Computed values

Calculations on As on the S site (next to 2 Au) in LaAuS2 [Pc, #7] (1 of 16 replaced) with HSE06 yield a calculated widest gap in the density of states around EF of 1.441 eV, a calculated electronic gap between occupied and empty levels of 1.441 eV and a net magnetic moment of the simulation cell (spin only) of 1 μB.

With r2SCAN, we obtain for Li3AcBi2 [P-3m1, #164] a formation enthalpy of -0.88 eV/atom.

With HSE06, we obtain for H on the O site (next to 1 Al and 1 Si) in sillimanite (Al2SiO5) (1 of 20 replaced) an a-axis lattice constant of 7.640 Å, a b of 5.750 Å, a unit-cell parameter c of 7.628 Å, a mean dopant-site bond length (CN = 2) of 1.751 Å and a volume change per atom of 0.830 %.

Calculations on the MoCo2Ni (100) surface [I-4m2, #119] (7.1-Å-thick slab) with r2SCAN yield an electron work function of 4.62 eV.

With r2SCAN, we obtain for Ir on the Rh site (9-fold site) in ZrRhSn [P-62c, #190] (1 of 12 replaced) an a-axis lattice constant of 7.348 Å, a unit-cell parameter c of 7.322 Å, a mean dopant-site bond length (CN = 9) of 2.774 Å and a volume change per atom of 0.221 %.

Calculations on Re substituting for W (site 2 of 3) in TiW7 [P-4m2] (1 in 28) with r2SCAN yield a mean density of states in a window of roughly ±0.4 eV centred on EF of 0.589 states/eV per atom.

Calculations on La3YSb4 [Cmmm, #65] with HSE06 yield a mean density of states in a window of roughly ±0.4 eV centred on EF of 0.089 states/eV per atom.

With PBEsol, we obtain for ordered RhPSe0.25S0.75 [R3, #146] (remark: doubtful) a me* of 1.09 m₀.

Calculations on Ga on the Si site in Pd4Si [Fdd2, #43] (1 of 6 replaced) with TM yield a mean density of states in a window of roughly ±0.4 eV centred on EF of 0.523 states/eV per atom.

Calculations on Ru on the Ir site in La2MnIr3 [R-3m, #166] (1 of 12 replaced) with HSE06 yield a mean density of states in a window of roughly ±0.4 eV centred on EF of 0.490 states/eV per atom, a spin polarization around the Fermi energy of 3.82 %, a net magnetic moment of the simulation cell (spin only) of 15.45 μB and a largest local magnetic moment (spin contribution) of 4.144 μB.

Calculations on Ta3Mo [Pmma, #51] with HSE06 (remark: doubtful: it includes the strain energy of another functional's geometry) yield a formation enthalpy of -0.12 eV/atom.

Calculations on the (311) surface of fluorite-type PtSn2 [Fm-3m] (3.9 Å film) with LDA yield a mean density of states in a window of roughly ±0.2 eV centred on EF of 0.662 states/eV per atom.

With HSE06, we obtain for the CaMg4Au2 (001) surface [P4_2/mnm, #136] (4.4-Å-thick slab) (remark: doubtful) an electron work function of 3.51 eV.

Calculations on Pb3SeTe2 [P4/nmm, #129] with SCAN+rVV10 yield a calculated Eg (direct) of 0.632 eV.

With PBEsol, we obtain for ordered CsSnBiI1.5Br4.5 [P1, #1] a ΔH_mix relative to CsSnBiBr6 (P-31c) and CsSnBiI6 (P-31c) of -0.805 meV atom⁻¹.

Calculations on the Mg3Rh2Zn4 (001) surface [C2/m, #12] (7.7-Å-thick slab) with HSE06 yield a calculated band gap of 0.00 eV.

Calculations on P on the O site (site 3 of 7) in La2Zr2GeO9 [C2/m, #12] (1 of 18 replaced) with TASK yield a net magnetic moment of the simulation cell (spin only) of 1 μB and a largest local magnetic moment (spin contribution) of 0.389 μB.

Calculations on ZrNiSi [P4/nmm, #129] with PBEsol+DMFT yield a largest lasting magnetic moment of any d shell in the paramagnetic regime of 0.108 μB, an instantaneous d-shell moment (maximum over sites) of 0.999 μB and a quasiparticle mass enhancement factor m*/mb of 1.225.

With HSE03, we obtain for the Ir3Pt (11-20) surface [R-3m, #166] (8.2-Å-thick slab) a mean density of states in a window of roughly ±0.2 eV centred on EF of 0.962 states/eV per atom.

With r2SCAN, we obtain for the neutral Cu vacancy in ordered W0.5Mo1.5CuAl5 [Cmmm, #65] (32-atom supercell) an avg. 1NN radial relaxation around the defect (+ outward, − inward) of -0.015 Å and a maximum change in position of a host atom of 0.021 Å.

With LDA, we obtain for the Ga6PAs5 (100) surface [C2, #5] (6.0-Å-thick slab) a calculated Eg (direct) of 0.314 eV.

With r2SCAN, we obtain for the In2S3 (100) surface [Imm2, #44] (11.8-Å-thick slab) a calculated Eg (direct) of 2.199 eV. When bulk In2S3 (β, I41/amd) is measured, the smallest direct gap is 2.0 eV (300 K, optical).

Calculations on a neutral I vacancy in BaTeI [C2/m] (30-atom cell) with r2SCAN yield an avg. 1NN radial relaxation around the defect (+ outward, − inward) of 0.239 Å and a maximum change in position of a host atom of 0.285 Å.

Calculations on a sheet of PdSnS4 [P2/m] (1 layer) with HSE06+D3 yield a calculated band gap of 1.71 eV.